Crystal & Symmetry & Theory & Remark & Mean Grüneisen parameter at 300 K by r2SCAN \\
\hline
Au$_{2}$SiS$_{3}$ & P2$_{1}$/c & r2SCAN+rVV10, quasi-harmonic to first order & relaxed again to an a axis 10% shorter than its try's & 0.67 \\